compound	space group	case	method	remark	defect formation enthalpy ΔHf [eV]
monoclinic YScTa2O8	No. 3	neutral O_i, 24-atom cell, from the pure elements	MACE-MPA-0 (machine-learned potential)	-	1.39
trigonal ordered Mg0.5Zn0.5O	No. 156	neutral V_Mg (site 1 of 3), 36-atom cell, from the pure elements	optB88-vdW	doubtful: it includes the strain energy of another functional's geometry	9.12
AgAlTe2	R-3m	neutral Te vacancy, 52-atom cell, from the pure elements	PBE	-	0.78
trigonal TaMoN2	No. 164	neutral V_Ta, 36-atom cell, from the pure elements	BLYP	doubtful: it includes the strain energy of another functional's geometry	-0.25
HgO	P3221	neutral O vacancy, under -0.75% of biaxial strain in the (0001) plane, 24-atom cell, Hg-rich	PBE+D3(BJ)	-	0.48
Mo4SSe7	P3m1	neutral Mo interstitial, 36-atom cell, from the pure elements	rVV10	doubtful	4.58
trigonal ordered AlSe0.75S0.25	No. 156	neutral Al_i, 32-atom cell, from the pure elements	MACE-MPA-0+D3(BJ) (machine-learned potential)	-	1.52
rhombohedral Al4C3	No. 166	neutral V_C (5-fold site), 28-atom cell, C-rich	LDA	doubtful: it includes the strain energy of another functional's geometry	2.91
orthorhombic ordered Zr0.25Ti1.75N	No. 38	neutral V_N (site 2 of 3), 24-atom cell, from the pure elements	PBE	-	4.18
trigonal ordered WS0.5Se0.5Te	No. 156	neutral Te_W (next to 3 S and 3 Te), 24-atom cell, from the pure elements	PET-MAD-S 1.6 (machine-learned potential)	doubtful: it includes the strain energy of another functional's geometry	4.27
MgO	Fm-3m	neutral O vacancy, 54-atom cell, Mg-rich	AM05	doubtful: it includes the strain energy of another functional's geometry	1.35
rhombohedral Sb2S3	No. 166	neutral S_Sb, under +1.5% of biaxial strain in the (0001) plane, 35-atom cell, S-rich	LDA	doubtful: it includes the strain energy of another functional's geometry	1.08
trigonal ordered MoS0.5Se0.5Te	No. 156	neutral V_Te (site 2 of 2), 24-atom cell, from the pure elements	PBE+D3(BJ)	-	2.53
trigonal ordered SnS1.5Se0.5	No. 156	neutral V_S (site 5 of 6), 36-atom cell, from the pure elements	revTPSS	doubtful: it includes the strain energy of another functional's geometry	1.29
SnSi5Ge6	P3m1	neutral Ge vacancy (site 5 of 6), 36-atom cell, from the pure elements	PBE	doubtful: it includes the strain energy of another functional's geometry	2.52
trigonal ordered GaTe0.75Se0.25	No. 156	neutral Li_i, under +2.25% of biaxial strain in the (0001) plane, 32-atom cell, from the pure elements	PBE+D3(BJ)	-	-0.53
monoclinic YScSi2O7	No. 5	neutral V_O (site 2 of 4), 33-atom cell, from the pure elements	WC	doubtful: it includes the strain energy of another functional's geometry	6.16
trigonal ordered W0.5Mo0.5S1.5Se0.5	No. 156	neutral V_Mo, 24-atom cell, from the pure elements	PBE+D3(BJ)	-	5.83
Mo2S3Se	P3m1	neutral F interstitial, 24-atom cell, from the pure elements	rVV10	doubtful: it includes the strain energy of another functional's geometry	-0.46
trigonal TiSiC2	No. 156	neutral C_Si (site 2 of 2), 32-atom cell, from the pure elements	r²SCAN	-	4.90
PtSSe	-	neutral V_Se in a sheet, 36-atom cell, from the pure elements	PBE	doubtful: it includes the strain energy of another functional's geometry	1.42
CsHgF3	P4/mmm	neutral Hg vacancy, under -1.2% of biaxial strain in the (001) plane, 30-atom cell, from the pure elements	PBE	doubtful: it includes the strain energy of another functional's geometry	2.85
rhombohedral CdInAlO4	No. 160	neutral V_Al, 28-atom cell, from the pure elements	PBE	-	11.16
trigonal ScCuS2	No. 156	neutral V_S (3-fold site), 36-atom cell, from the pure elements	PBE	-	2.78
RhNiAs	P4/nmm	neutral Rh vacancy, 24-atom cell, from the pure elements	PET-OMat-S (machine-learned potential)	-	0.62
trigonal Sn4Ge7Si	No. 156	neutral Sn_Ge (site 1 of 7), 36-atom cell, from the pure elements	MACE-MPA-0 (machine-learned potential)	-	0.32
hexagonal Zr6AlSiC4	No. 187	neutral V_Zr (site 1 of 3), 36-atom cell, from the pure elements	PBEsol	-	6.25
Ti4CN3	P4/mmm	neutral N vacancy (site 2 of 2), 32-atom cell, from the pure elements	PBE	doubtful: it includes the strain energy of another functional's geometry	2.58
cubic GaP	-	neutral Ga_i, 32-atom cell, Ga-rich	LDA	-	3.59
tetragonal ordered Hf0.5Zr0.25Ti0.25O2	No. 111	neutral V_O (4-fold site), 24-atom cell, from the pure elements	PBEsol	-	5.80
trigonal Ge3C	No. 156	neutral V_Ge (next to 1 C), 36-atom cell, Ge-rich	PET-MAD-S 1.6 (machine-learned potential)	-	0.23
HfTiSn2S8	P3m1	neutral S vacancy (site 2 of 8), 36-atom cell, from the pure elements	PET-OMAD-S (machine-learned potential)	doubtful: it includes the strain energy of another functional's geometry	1.53